Computed values

- a-HfO2 slab with 6.7 surface OH per nm², reaction O-H* + HfCl4 → O-HfCl3* + HCl at a full inhibitor layer of 1,2-ethanedithiol (bound by ethanedithiol + OH* → C2H5S2* + H2O; 3.3 per nm²), 10 Pa gas pressure, 1.19 nm² cell: transition-state theory on HSE06-D3(BJ)//r²SCAN+rVV10 (remark: not checked against measurements; an unconfirmed saddle; one patch of a glass that a learned potential made; the separated products may be too high; with estimated vibrations) log10 of the net rate per site in s⁻¹, ignoring competing reactions (150 °C) -0.4, log10 of the net rate per site in s⁻¹, ignoring competing reactions (250 °C) 0.2, log10 of the net rate per site in s⁻¹, ignoring competing reactions (350 °C) 0.0
- H/Si(110) (1 H on each first-layer Si), reaction Si-H* + Ru(tmm)(CO)3 → Si-Ru(CO)3(tmm·H)* (Ru(tmm)(CO)3 = tricarbonyl(trimethylenemethane)ruthenium), 10 Pa gas pressure, 1.25 nm² cell: transition-state theory on HSE06-D3(BJ)//r²SCAN+rVV10 (remark: r2SCAN+rVV10 missed its lab check on sticking probabilities; from a constrained structure, not a true saddle; the product can fall back, so it assumes a further step that takes 1 s; with estimated vibrations) log10 of the net rate per site in s⁻¹, ignoring competing reactions (150 °C) -14.3, log10 of the net rate per site in s⁻¹, ignoring competing reactions (250 °C) -13.6, log10 of the net rate per site in s⁻¹, ignoring competing reactions (350 °C) -13.4, log10 of the net rate per site in s⁻¹, ignoring competing reactions (450 °C) -13.3
- amorphous Si3N4, surface groups: 4.3 NH2/nm² + 4.3 NH/nm², reaction N-[C6H12BO2]* + HfCl4 → N-HfCl3* + [C6H12BO2]Cl at a full inhibitor layer of pinacolborane (bound by HBpin + H* → BC6H12O2* + H2; 1.7 per nm²), 10 Pa gas pressure, 1.16 nm² cell: transition-state theory on HSE06-D3(BJ)//r²SCAN+rVV10 (remark: not checked against measurements; an unconfirmed saddle; its edge-sharing tetrahedra may be unusually reactive; one patch of a glass that a learned potential made; the slab has a lower form; with estimated vibrations) log10 of the net rate per site in s⁻¹, ignoring competing reactions (150 °C) -8.4, log10 of the net rate per site in s⁻¹, ignoring competing reactions (250 °C) -4.3, log10 of the net rate per site in s⁻¹, ignoring competing reactions (350 °C) -1.5
- clean Cu(111), reaction Ru(tmm)(CO)3 → Ru(tmm)(CO)2* + CO* (Ru(tmm)(CO)3 = tricarbonyl(trimethylenemethane)ruthenium) at a full inhibitor layer of 1-hexene (bound by BuCHCH2 → C6H11* + ½ H2; 2.7 per nm²), 10 Pa gas pressure, 1.48 nm² cell: transition-state theory on r²SCAN+rVV10 (remark: not checked against measurements; from a constrained structure, not a true saddle; the inhibitors move aside, over an unknown barrier; the product can fall back, so it assumes a further step that takes 1 s; the top may be a constrained point on the way into the layer; with estimated vibrations) log10 of the net rate per site in s⁻¹, ignoring competing reactions (150 °C) -7.2, log10 of the net rate per site in s⁻¹, ignoring competing reactions (250 °C) -8.4, log10 of the net rate per site in s⁻¹, ignoring competing reactions (350 °C) -9.1
- a-MoO3 surface (4.1 OH nm⁻²) representing the native oxide of molybdenum, reaction O-H* + Ru(cymene)(chd) → O-Ru(chd)(cymene·H)* (Ru(cymene)(chd) = (1,3-cyclohexadiene)(p-cymene)ruthenium), 10 Pa gas pressure, 1.46 nm² cell: transition-state theory on HSE06-D3(BJ)//r²SCAN+rVV10 (remark: r2SCAN+rVV10 missed its lab check on sticking probabilities; a lower path may exist; a spin crossing wasn't calculated; a structure isn't fully relaxed; its electronic state is in doubt; one patch of a glass that a learned potential made; the product can fall back, so it assumes a further step that takes 1 s; with estimated vibrations) log10 of the net rate per site in s⁻¹, ignoring competing reactions (150 °C) -13.6, log10 of the net rate per site in s⁻¹, ignoring competing reactions (250 °C) -11.1, log10 of the net rate per site in s⁻¹, ignoring competing reactions (350 °C) -10.9, log10 of the net rate per site in s⁻¹, ignoring competing reactions (450 °C) -11.5
- GaN(0001) with θ(OH) = 0.75 and θ(H2O) = 0.25 per top-layer Ga atom, reaction O-H* + MoCl5 → O-MoCl4* + HCl, 10 Pa gas pressure, 1.05 nm² cell: transition-state theory on optB88-vdW//r²SCAN+rVV10 (remark: r2SCAN+rVV10 missed its lab check on sticking probabilities; a higher saddle may lie on the way; a lower, reacted state exists; includes a surface proton's move; other bonds change too; the polar slab has an unscreened field; the slab has a lower form) log10 of the net rate per site in s⁻¹, ignoring competing reactions (150 °C) -0.6, log10 of the net rate per site in s⁻¹, ignoring competing reactions (250 °C) 1.9, log10 of the net rate per site in s⁻¹, ignoring competing reactions (350 °C) 2.6, log10 of the net rate per site in s⁻¹, ignoring competing reactions (450 °C) 1.8
- bare TiN(100), reaction [CH3O3S]* + Mo(CO)6 → [CH3O3S]Mo(CO)5* + CO at a full inhibitor layer of methanesulfonic acid (bound by MeSO3H → CH3SO3* + ½ H2; 5.6 per nm²), less one molecule per cell,, 1.78 nm² cell, gas at 10 Pa: transition-state theory on rev-vdW-DF2//r²SCAN+rVV10 (remark: not checked against measurements; with estimated vibrations) log10 of the net rate per site in s⁻¹, ignoring competing reactions (150 °C) -11.2, log10 of the net rate per site in s⁻¹, ignoring competing reactions (250 °C) -9.5, log10 of the net rate per site in s⁻¹, ignoring competing reactions (350 °C) -8.2
- clean W(110), reaction Mo(NtBu)2(NMe2)2 → Mo(NtBu)(NMe2)2* + NtBu* (Mo(NtBu)2(NMe2)2 = bis(tert-butylimido)bis(dimethylamido)molybdenum) at a full inhibitor layer of aniline (bound by aniline → C6H6N* + ½ H2; 2.7 per nm²), 10 Pa gas pressure, 1.48 nm² cell: transition-state theory on optB88-vdW//r²SCAN+rVV10 (remark: not checked against measurements; from a constrained structure, not a true saddle; the final products' energy is unknown; with estimated vibrations) log10 of the net rate per site in s⁻¹, ignoring competing reactions (150 °C) -51.4, log10 of the net rate per site in s⁻¹, ignoring competing reactions (250 °C) -42.8, log10 of the net rate per site in s⁻¹, ignoring competing reactions (350 °C) -37.0
- bare cubic TaN(100), distorted, reaction MoO2Cl2 → MoOCl2* + O* at a full inhibitor layer of pyridine (bound by pyridine → C5H4N* + ½ H2; 5.2 per nm²), 1.54 nm² cell, gas at 10 Pa: transition-state theory on rev-vdW-DF2//r²SCAN+rVV10 (remark: not checked against measurements; the adsorbed precursor is ionized, so this holds only at about one per cell; the ideal slab's distortion is peculiar to this cell; the product can fall back, so it assumes a further step that takes 1 s; the reference layer relaxed to a lower form; with estimated vibrations) log10 of the net rate per site in s⁻¹, ignoring competing reactions (250 °C) -12.0, log10 of the net rate per site in s⁻¹, ignoring competing reactions (400 °C) -11.8, log10 of the net rate per site in s⁻¹, ignoring competing reactions (550 °C) -12.4
- (0001) surface of wurtzite CoO bearing 5.7 bridging OH groups per square nanometre, representing cobalt native oxide, reaction O-H* + Mo(C6H6)2 → O-Mo(C6H6)(C6H6·H)*, 10 Pa gas pressure, 1.40 nm² cell: transition-state theory on r²SCAN+rVV10 (remark: this method missed its lab check on sticking probabilities; a lower path may exist; a structure isn't fully relaxed; the product can fall back, so it assumes a further step that takes 1 s; with estimated vibrations) log10 of the net rate per site in s⁻¹, ignoring competing reactions (150 °C) -9.8, log10 of the net rate per site in s⁻¹, ignoring competing reactions (250 °C) -10.2, log10 of the net rate per site in s⁻¹, ignoring competing reactions (350 °C) -10.6, log10 of the net rate per site in s⁻¹, ignoring competing reactions (450 °C) -10.9
- α-cristobalite SiO2(101) with 4.9 Si-H per nm², reaction Si-H* + Hf(NEtMe)4 → Si-Hf(NEtMe)3* + HNEtMe (Hf(NEtMe)4 = tetrakis(ethylmethylamido)hafnium), 1.63 nm² cell, gas at 10 Pa: transition-state theory on r²SCAN+rVV10 (remark: this method missed its lab check on sticking probabilities; with estimated vibrations) log10 of the net rate per site in s⁻¹, ignoring competing reactions (150 °C) -14.6, log10 of the net rate per site in s⁻¹, ignoring competing reactions (250 °C) -13.0, log10 of the net rate per site in s⁻¹, ignoring competing reactions (350 °C) -11.9, log10 of the net rate per site in s⁻¹, ignoring competing reactions (450 °C) -11.1
- amorphous InGaZnO4 with 6.9 OH per nm², reaction Hf(MeCp)2Me(OMe) → Hf(MeCp)2(OMe)* + Me* (with one of the surface's OH pulled off it and onto the Hf in the product's settled form, so that the unit has no bond to the surface; Hf(MeCp)2Me(OMe) = methoxo(methyl)bis(methylcyclopentadienyl)hafnium), 1.16 nm² cell, gas at 10 Pa: transition-state theory on r²SCAN+rVV10 (remark: this method missed its lab check on sticking probabilities; a product has no bond to the surface, and might desorb; one patch of a glass that a learned potential made; the product can fall back, so it assumes a further step that takes 1 s; the slab has a lower form; with estimated vibrations) log10 of the net rate per site in s⁻¹, ignoring competing reactions (150 °C) 4.1, log10 of the net rate per site in s⁻¹, ignoring competing reactions (250 °C) 3.3, log10 of the net rate per site in s⁻¹, ignoring competing reactions (350 °C) 0.7, log10 of the net rate per site in s⁻¹, ignoring competing reactions (450 °C) -2.0